1. In3Al2P3As2 (R3m, #160): HSE (remark: without LO-TO splitting) highest Γ-point phonon frequency 441 cm-1
2. BTaO4 (F-43m): MACE-MPA-0 (machine-learned potential) isotropic aggregate VP 6.407 km s⁻¹, transverse acoustic velocity vT in polycrystalline form 2.832 km s⁻¹, θD from the mean sound velocity 357.5 K
3. Ga2Al4AsSb5 (P3m1, #156): HSE heat of formation -0.31 eV atom⁻¹
4. Sc3Sb2S (P-3m1, #164): HSE calculated bandgap 0.00 eV
5. Y3ZrO (yttrium zirconium oxide) (Pm-3m, #221): r²SCAN lattice constant a 4.844 Å, volumetric mass density 5.463 g/cm^3, mean nearest-neighbour (NN) spacing 2.623 Å
6. Sr2LaFe2RuO9 (P-3m1, #164): r²SCAN (remark: doubtful: the cell and its end members may not have kept one structure) ΔH_mix relative to Sr2LaFe3O9 (P-3m1) and Sr2LaRu3O9 (P-3m1) -27.93 meV per atom
7. pyrite-type SiN2: LDA volume 7.2 Å³ per atom
8. MgNb2B6 (P6/mmm): r²SCAN (remark: without LO-TO splitting) highest Γ-point phonon frequency 871 cm-1
9. La-Pb-Ga compound La3Pb2Ga (P-3m1, #164): HSE volume 30.9 Å³ per atom
10. Sr2Zn3O5 (strontium zinc oxide) (Immm, #71): GGA-PBEsol minimum optical phonon frequency ω_min at the Γ point (imaginary modes negative) -65.54 cm-1
11. Ir3Si (iridium silicide) (I4/mcm, #140): PET-MAD-S 1.6 (machine-learned potential) volume 13.7 Å³ per atom
12. Ti6MoWCo4 (I4/mmm): EAM (force field) transverse acoustic velocity vT in polycrystalline form 2.697 km s⁻¹, θD from the mean sound velocity 364.4 K
13. MgBi2O6 (magnesium bismuth oxide) (P-31m, #162): GGA-PBEsol elastic stiffness constant C33 110.8 GPa, elastic stiffness constant C44 46.96 GPa, ν (Hill average) 0.303, isotropic aggregate VP 4.657 km s⁻¹, transverse acoustic velocity vT in polycrystalline form 2.475 km s⁻¹, θD from the mean sound velocity 351.0 K
14. CdPbF6 (cadmium lead fluoride) (R-3, #148): HSE calculated bandgap 3.75 eV
15. BaGa2O4 (I41/a): HSE effective mass of electrons 0.33 m_0
16. Pt-Pd-Mg compound Pt2Pd2Mg (Immm, #71): r²SCAN heat of formation -0.41 eV atom⁻¹
17. NaRhF6 (sodium rhodium fluoride) (R-3, #148): r²SCAN (remark: without LO-TO splitting) highest Γ-point phonon frequency 647 cm-1
18. stannite Cu2ZnSiS4: r²SCAN effective mass of electrons 0.24 m_0
19. LiAg3TiS4 (lithium silver titanium sulfide) (P-43m, #215): MS-B86bl hole effective mass (harmonic mean over directions) 0.708 m_0
20. Ti2CGe MAX phase (P63/mmc), +1% biaxial strain in the (10-10) plane: GGA-PBEsol mean density of states in a window of roughly ±0.2 eV centred on EF 0.401 states/eV per atom, strain energy Es 2.802 meV per atom, mean in-plane normal stress in the tension-positive convention 3.387 GPa
21. Mn-Pt compound MnPt8 (I4/mmm, #139): MS-PBEl calculated bandgap 0.00 eV
22. Gd-In compound Gd5In (P4/mmm, #123): GGA-PBEsol elastic stiffness constant C13 36.13 GPa, elastic stiffness constant C33 53.63 GPa, elastic stiffness constant C44 37.83 GPa, maximum atom-resolved spin moment 7.305 μB, ν (Hill average) 0.264, isotropic aggregate VP 2.868 km s⁻¹
23. Hf3ZrV4Ge4 (hafnium zirconium vanadium germanide) (I4mm, #107): vdW-DF2 volume 17.6 Å³ per atom
24. Zr-Rh-Ni compound Zr6RhNi (Pm-3, #200), at the lattice parameters of Nb6RhNi: r²SCAN (remark: doubtful) ρ(300 K) 75.8 μΩ-cm